DFT results

(101)-oriented alpha-cristobalite SiO2 with 4.9 Q3 Si-OH surface sites per nm², band of the symmetric C-H stretch of CH2 bonded to two C (one mode per cell) at the reacting site after the step O-H* + Si(nPr)(OMe)3 → O-Si(nPr)(OMe)2* + MeOH, slab model with a cell area of 1.6 nm² / DFT (PBEsol) (remark: such values missed their lab check in r2SCAN+rVV10; the product may have lower forms) / harmonic wavenumber: 2951 cm-1
H/Si(001)-(2×1), band of the Ge-H stretch of GeH bonded to Ge and two Si (2 modes per cell) at the reacting site before the step BH3(g) + H* → BH2* + H2(g) (at a surface Ge atom next to Ge), slab model with a cell area of 2.4 nm² / r²SCAN+rVV10 / harmonic wavenumber (intensity-weighted mean): 2073 cm-1 / anharmonic wavenumber (Morse estimate): 1994 cm-1 / harmonic wavenumber with D in place of H: 1476 cm-1
monoclinic HfO2, carbon–strontium defect pair (C_O–Sr_Hf), charge +2, at a 3-fold site of O, C1 symmetry, local vibrational mode: the highest of 3, mainly a stretch of O-C / PBEsol at r²SCAN's lattice (remark: its lab check passed, but had no case like this) / harmonic wavenumber: 1290 cm-1
gaseous SeF3⁻, singlet, anion of: selenium trifluoride / ωB97X-D3(BJ) / harmonic wavenumber (mode 1 of 6 in ascending order): 202 cm-1 / harmonic wavenumber (mode 2 of 6 in ascending order): 223 cm-1 / harmonic wavenumber (mode 3 of 6 in ascending order): 314 cm-1 / harmonic wavenumber (mode 4 of 6 in ascending order): 430 cm-1 / harmonic wavenumber (mode 5 of 6 in ascending order): 454 cm-1 / harmonic wavenumber (mode 6 of 6 in ascending order): 644 cm-1
β-Si3N4(0001) with 6.0 NH2 and 6.0 NH per nm², band of the antisymmetric N-H stretch of weakly hydrogen-bonded NH2 bonded to Si (one mode per cell) at the reacting site after the step N-MoCl4* + NH3 → N-MoCl3(NH2)* + HCl (earlier: MoCl5 binds at N-H and loses Cl as HCl; one surface proton had also moved), 1.5 nm² cell / r²SCAN+rVV10 (remark: such values missed their lab check in r2SCAN+rVV10; the product may have lower forms) / harmonic wavenumber: 3568 cm-1 / harmonic wavenumber with D in place of H: 2628 cm-1
HfZrO4 (Pc, monoclinic), hydrogen–oxygen defect pair (H_i–O_i), polar orthorhombic phase, Hf and Zr in alternate (001) planes, charge +1, at a 3-fold site of O, C1 symmetry, local vibrational mode: the 2nd highest of 4, mainly a stretch of O-O / RPBE at r²SCAN's lattice (remark: its lab check passed, but had no case like this) / harmonic wavenumber: 940 cm-1
hydroxylated α-Al2O3(0001) slab bearing 15.3 bridging OH per square nanometer of surface, band of the bend of OH bonded to two Al (the 3rd highest in wavenumber of 4 such; 2 modes per cell) at the reacting site before the step O-H* + O-MoF5* → (O)2MoF4* + HF (earlier: MoF6 binds at O-H and loses F as HF), slab model with a cell area of 1.4 nm² / DFT (PBEsol) (remark: such values missed their lab check in r2SCAN+rVV10; less sure, as it couples to atoms that were held) / harmonic wavenumber (intensity-weighted mean): 766 cm-1
wurtzite GaN, iron–hydrogen defect pair (Fe_Ga–H_i), charge +1, C3v symmetry, local vibrational mode: the highest of 3, mainly a stretch of N-H / HSE06 at r²SCAN's lattice / harmonic wavenumber: 3548 cm-1
gaseous WO2⁺, doublet, cation of: tungsten dioxide / ωB97X-D3(BJ) / harmonic wavenumber (mode 1 of 3 in ascending order): 403 cm-1 / harmonic wavenumber (mode 2 of 3 in ascending order): 1082 cm-1 / harmonic wavenumber (mode 3 of 3 in ascending order): 1147 cm-1
bare AlN(10-10), band of the skeletal bend at Al bonded to four N (mixed with the antisymmetric Al-N stretch of N bonded to three Al and Si; skeletal bend at Si bonded to three C and N; the lower in wavenumber of 2 such; one mode per cell) at the reacting site after the step SiMe3(NMe2) → SiMe3* + NMe2*, slab model with a cell area of 0.9 nm² / DFT (PBEsol) (remark: the product may have lower forms) / harmonic wavenumber: 591 cm-1